First-principles data

Calculations on V_N× (2-fold site) in Br1 Cs2 N3 (P4/mbm) (24 atoms per supercell, pure elements as reference) with PET-OMat-S (machine-learned potential) yield a formation enthalpy of 0.42 eV.

Calculations on V_Fe× (site 2 of 2) in Fe6AlGe (iron aluminum germanide) (P-6m2) (24 atoms per supercell, pure elements as reference) with SevenNet-0 (machine-learned potential) yield a formation enthalpy of 1.09 eV.

Calculations on a neutral Nb vacancy (9-fold site) in Nb3Te2 (I4/mmm) (25-atom cell, Te-rich) with HSE06+D3(BJ) (remark: doubtful: it includes the strain energy of another functional's geometry) yield a formation enthalpy of 1.97 eV.

Calculations on S_Se× (site 1 of 3) in ordered GeS0.5Se0.5 (P3m1) (48 atoms per supercell, pure elements as reference) with DFT (PBEsol) yield a formation enthalpy of -0.08 eV.

Calculations on V_K× (11-fold site) in K7NbAs4 (potassium niobium arsenide) (Pmn2_1) (24 atoms per supercell, pure elements as reference) with DFT-LDA (remark: doubtful: it includes the strain energy of another functional's geometry) yield a formation enthalpy of 1.44 eV.

With WC, we obtain for P_i× in As1 Ga3 P2 (C2/m) (36 atoms per supercell, pure elements as reference) (remark: doubtful: it includes the strain energy of another functional's geometry) a formation enthalpy of 2.76 eV.

Calculations on a neutral Bi interstitial in ikunolite (Bi4S3) (R-3m) (28-atom cell, Bi-rich) with rVV10 yield a formation enthalpy of 1.79 eV.

With OFR2, we obtain for Ru_Pt× (site 3 of 3) in Ti2RuPt5 intermetallic (Pbam) (32 atoms per supercell, pure elements as reference) (remark: doubtful: it includes the strain energy of another functional's geometry) a formation enthalpy of 0.70 eV.

Calculations on V_O× in Ba2MgPtO6 (barium magnesium platinum oxide) (Fm-3m) (30 atoms per supercell, pure elements as reference) with r2SCAN meta-GGA yield a formation enthalpy of 1.81 eV.

Calculations on As_Zr× in half-Heusler ZrIrAs (F-43m) (48 atoms per supercell, pure elements as reference) with r2SCAN meta-GGA yield a formation enthalpy of 2.90 eV.

With r2SCAN+rVV10, we obtain for a neutral Sb vacancy (site 6 of 6) in InAl5Sb6 (Pm) (48-atom cell, from the pure elements) (remark: doubtful: it includes the strain energy of another functional's geometry) a formation enthalpy of 4.23 eV.

Calculations on La_Ru× (7-fold site) in La8Ru3Pt2 intermetallic (P-1) (26 atoms per supercell, pure elements as reference) with optB88-vdW (remark: doubtful: it includes the strain energy of another functional's geometry) yield a formation enthalpy of 0.88 eV.

With r2SCAN+D3(BJ)-ATM, we obtain for V_Au× (site 1 of 7) in Au12CuIn3 intermetallic (Amm2) (32 atoms per supercell, pure elements as reference) a formation enthalpy of 0.53 eV.

Calculations on V_Al× (next to 4 P) in Al5 Ga1 P3 Sb3 (Pmm2) (24 atoms per supercell, pure elements as reference) with SCAN (remark: doubtful: it includes the strain energy of another functional's geometry) yield a formation enthalpy of 4.55 eV.

Calculations on V_Au× (site 1 of 4) in CaAu4Al8Si (calcium gold aluminum silicide) (P4mm) (28 atoms per supercell, pure elements as reference) with r2SCAN+rVV10 yield a formation enthalpy of 2.96 eV.

Calculations on V_Te× (next to 1 Be) in BeCd2HgTe4 (beryllium cadmium mercury telluride) (Pmm2) (32 atoms per supercell, pure elements as reference) with SCAN+rVV10 (remark: doubtful: it includes the strain energy of another functional's geometry) yield a formation enthalpy of 1.88 eV.

With DFT (PBEsol), we obtain for a neutral Cu-on-In antisite in Heusler TiCu2In (Fm-3m) (32-atom cell, from the pure elements) a formation enthalpy of 0.13 eV.

Calculations on V_Sc× in Sb1 Sc2 Te1 (R-3m) (28 atoms per supercell, pure elements as reference) with DFT (PBEsol) yield a formation enthalpy of 1.51 eV.

With SOGGA11, we obtain for a neutral W-on-Cr antisite in W5CrN6 (P3m1) (48-atom cell, from the pure elements) (remark: doubtful: it includes the strain energy of another functional's geometry) a formation enthalpy of 0.93 eV.

Calculations on a neutral Fe-on-Pt antisite in Fe2CoPt (I-4m2) (36-atom cell, from the pure elements) with r2SCAN+rVV10 (remark: doubtful: it includes the strain energy of another functional's geometry) yield a formation enthalpy of 0.75 eV.

With vdW-DF3-opt1, we obtain for V_Sr× (next to 7 Cu and 6 Sr) in Sr4Cu3Ga intermetallic (Pmm2) (32 atoms per supercell, pure elements as reference) (remark: doubtful: it includes the strain energy of another functional's geometry) a formation enthalpy of 1.86 eV.

Calculations on Nb_Ti× (site 2 of 2) in Ti4TaNb3C8 (titanium tantalum niobium carbide) (C2/m) (48 atoms per supercell, pure elements as reference) with HSE06 hybrid DFT (remark: doubtful: it includes the strain energy of another functional's geometry) yield a formation enthalpy of 0.68 eV.

Calculations on V_Pb× (site 2 of 4) in Pb4 S7 Se1 Sn4 (Pm) (32 atoms per supercell, pure elements as reference) with optB88-vdW (remark: doubtful: it includes the strain energy of another functional's geometry) yield a formation enthalpy of 1.53 eV.

With MS-PBEl, we obtain for a neutral Pd vacancy (site 2 of 5) in VPd12Ag3 (P4/mmm) (32-atom cell, from the pure elements) (remark: doubtful: it includes the strain energy of another functional's geometry) a formation enthalpy of 1.16 eV.